compound; case; functional; remark; result
a-In–Ga–Zn–O with cation ratio In:Ga:Zn = 3:1:1; "Ga atom (bonded to 5 O; to 4 O without the defect; 3.76 Å from the defect) at interstitial H (charge -1; as a hydroxyl; nearest metals In at 2.3 Å, Zn at 2.3 Å, Zn at 2.6 Å, In at 2.7 Å and In at 2.8 Å)"; HSE06 on r2SCAN geometries; "such values missed their lab check; a learned potential made the glass; it may ionize in a larger cell; metals trap two of the electrons, and in HSE06 such forms are almost never as stable as charge +1"; C_Q(⁷¹Ga) -24.0 MHz
a-InGaO (In:Ga = 2:1); Ga atom (bonded to 4 O at 1.88 to 1.93 Å), sample 8, generated by quenching, no defect introduced; LAK on r2SCAN geometries; "such values missed their lab check; a learned potential made the glass"; C_Q(⁷¹Ga) -17.7 MHz
a-Ga2O3; Ga atom (bonded to 5 O at 1.87 to 2.02 Å), sample 5, generated by quenching, no defect introduced; LAK on r2SCAN geometries; "such values missed their lab check; a learned potential made the glass"; C_Q(⁷¹Ga) 11.6 MHz
amorphous In-Ga oxide (In:Ga = 3:1); Ga atom (bonded to 5 O at 1.88 to 2.04 Å), defect-free, quenched sample 6; r2SCAN with semicore states; "such values missed their lab check; a learned potential made the glass"; C_Q(⁷¹Ga) 9.2 MHz
amorphous Ga-Zn oxide (Ga:Zn = 1:1); "Ga atom (bonded to 4 O; 3.45 Å from the defect) at an O vacancy holding one H (charge -1; as H on metal; the missing O was bonded to 2 Ga and 1 Zn; nearest metals Ga at 1.2 Å, Ga at 1.8 Å, Zn at 2.1 Å, Ga at 3.4 Å and Ga at 3.7 Å)"; HSE06 on r2SCAN geometries; "such values missed their lab check; a learned potential made the glass; metals trap two of the electrons"; C_Q(⁷¹Ga) 12.4 MHz
a-GaZnO (Ga:Zn = 1:2); "Ga atom (bonded to 4 O; 3.30 Å from the defect) at an O vacancy holding two H (charge 0; as two H on metals; the missing O was bonded to 2 Ga and 1 Zn; nearest metals Zn at 1.7 Å, Ga at 2.3 Å, Ga at 2.3 Å, Zn at 3.4 Å and Ga at 3.4 Å)"; HSE06 on r2SCAN geometries; "such values missed their lab check; a learned potential made the glass"; C_Q(⁷¹Ga) 11.0 MHz
a-GaZnO (Ga:Zn = 5:1); "Ga atom (bonded to 5 O; to 4 O without the defect; 2.59 Å from the defect) at interstitial H (charge -1; as a hydroxyl; nearest metals Ga at 2.4 Å, Ga at 2.6 Å, Zn at 2.6 Å, Ga at 2.7 Å and Zn at 2.9 Å)"; HSE06 on r2SCAN geometries; "such values missed their lab check; a learned potential made the glass; metals trap two of the electrons; includes a lasting rearrangement of the glass"; C_Q(⁷¹Ga) 27.3 MHz
a-GaZnO (Ga:Zn = 1:5); "Ga atom (bonded to 4 O; 3.57 Å from the defect) at an O vacancy (charge 0; the missing O was bonded to 4 Zn; nearest metals Zn at 1.5 Å, Zn at 1.7 Å, Zn at 2.4 Å, Zn at 2.9 Å and Zn at 3.0 Å)"; HSE06 on r2SCAN geometries; "such values missed their lab check; a learned potential made the glass; includes a lasting rearrangement of the glass; the sign means little, as η is near 1"; C_Q(⁷¹Ga) 15.5 MHz
a-GaZnO (Ga:Zn = 2:1); "Ga atom (neighbours O at 1.83, 1.85 and 1.86 Å; H at 1.59 Å; nearest metal Ga at 2.87 Å; 1.59 Å from the defect) at an O vacancy holding two H (charge +2; as one H on metal and a hydroxyl; the missing O was bonded to 2 Ga and 1 Zn; nearest metals Ga at 1.7 Å, Zn at 2.0 Å, Ga at 2.5 Å, Zn at 2.9 Å and Ga at 3.1 Å)"; r2SCAN; "such values missed their lab check; a learned potential made the glass; includes a lasting rearrangement of the glass; the sign means little, as η is near 1"; "C_Q(⁷¹Ga) 9.9 MHz; quadrupolar asymmetry 0.90"
amorphous In-Ga oxide (In:Ga = 1:1); "Ga atom (bonded to 5 O; 3.74 Å from the defect) at an O vacancy (charge +2; the missing O was bonded to 3 Ga; nearest metals Ga at 2.0 Å, Ga at 2.2 Å, Ga at 2.3 Å, Ga at 3.2 Å and In at 3.5 Å)"; LAK on r2SCAN geometries; "such values missed their lab check; a learned potential made the glass; the sign means little, as η is near 1"; C_Q(⁷¹Ga) 21.0 MHz
a-InGaO (In:Ga = 1:5); "Ga atom (bonded to 4 O; 3.43 Å from the defect) at an O vacancy (charge 0; the missing O was bonded to 3 Ga; nearest metals Ga at 1.7 Å, Ga at 2.2 Å, Ga at 2.2 Å, Ga at 3.4 Å and Ga at 3.5 Å)"; r2SCAN; "such values missed their lab check; a learned potential made the glass; includes a lasting rearrangement of the glass; the sign means little, as η is near 1"; "C_Q(⁷¹Ga) -13.7 MHz; quadrupolar asymmetry 0.90"
a-InGaO (In:Ga = 1:2); "Ga atom (bonded to 5 O; 3.36 Å from the defect) (the lower in coupling of 2 such) at an O vacancy holding one H (charge -1; as H on metal; the missing O was bonded to 2 In and 2 Ga; nearest metals In at 1.8 Å, Ga at 2.0 Å, In at 2.1 Å, Ga at 2.5 Å and Ga at 3.7 Å)"; r2SCAN; "such values missed their lab check; a learned potential made the glass; metals trap two of the electrons, and in HSE06 such forms are almost never as stable as charge +1"; "C_Q(⁷¹Ga) -14.4 MHz; quadrupolar asymmetry 0.50"
a-In–Ga–Zn–O with cation ratio In:Ga:Zn = 1:4:1; "Ga atom (with a share of the trapped electrons; neighbours O at 1.79, 1.99 and 2.15 Å; nearest metal In at 2.63 Å; 1.9 Å from the defect) at an O vacancy holding one H (charge -1; as H on metal; the missing O was bonded to 1 In and 2 Ga; nearest metals In at 1.7 Å, Ga at 1.9 Å, Ga at 1.9 Å, Ga at 3.2 Å and Ga at 3.6 Å)"; LAK on r2SCAN geometries; "such values missed their lab check; a learned potential made the glass; metals trap two of the electrons, and in HSE06 such forms are almost never as stable as charge +1"; "C_Q(⁷¹Ga) -45.8 MHz; quadrupolar asymmetry 0.43"
a-In–Ga–Zn–O with cation ratio In:Ga:Zn = 1:2:1; "Ga atom (bonded to 4 O; 3.81 Å from the defect) at an O vacancy with two H 2.2 and 4.7 Å away (charge +2; as one H on metal and a hydroxyl; the missing O was bonded to 2 In, 1 Ga and 1 Zn; the metals nearest to the vacant site are Zn at 2.0 Å, Ga at 2.1 Å, In at 2.5 Å, In at 2.9 Å and Ga at 3.2 Å)"; LAK on r2SCAN geometries; "such values missed their lab check; a learned potential made the glass"; C_Q(⁷¹Ga) 15.1 MHz
a-In–Ga–Zn–O with cation ratio In:Ga:Zn = 2:3:1; "Ga atom (with a share of the trapped electrons; neighbours O at 1.88, 1.90 and 2.02 Å; nearest metal Ga at 2.44 Å; 1.7 Å from the defect) at an O vacancy (charge 0; the missing O was bonded to 2 Ga and 1 Zn; nearest metals Ga at 1.6 Å, Ga at 1.7 Å, Zn at 2.7 Å, Ga at 3.4 Å and Zn at 3.5 Å)"; LAK on r2SCAN geometries; "such values missed their lab check; a learned potential made the glass"; "C_Q(⁷¹Ga) 29.3 MHz; quadrupolar asymmetry 0.47"
a-In–Ga–Zn–O with cation ratio In:Ga:Zn = 3:2:1; "Ga atom (bonded to 4 O; 3.26 Å from the defect) at an O vacancy with two H 2.1 and 4.1 Å away (charge +2; as one H on metal and a hydroxyl; the missing O was bonded to 1 In and 2 Ga; the metals nearest to the vacant site are Ga at 2.4 Å, In at 2.5 Å, Ga at 2.6 Å, In at 3.2 Å and In at 3.3 Å)"; HSE06 on r2SCAN geometries; "such values missed their lab check; a learned potential made the glass"; C_Q(⁷¹Ga) -16.6 MHz